{"compound": "Y8Au4MgInGa2", "space_group": "P2/m", "method": "N12", "remark": "doubtful: it includes the strain energy of another functional's geometry", "mixing energy relative to Y4Au2InGa and Y4Au2MgGa in the R-3m structure [meV/atom]": -1.387}